Simulation summary

| formula | symmetry | method | result |
|---|---|---|---|
| Sr3Cu2O4Cl2 | I4/mmm | r2SCANh | calculated least direct gap 2.64 eV; calculated band gap with spin-orbit coupling 1.77 eV; density 4.97 g/cm³; energy above competing phases 1 meV/atom |
| Hf4TaN5 | I4/m | r2SCAN | net moment 0.00 μB per atom |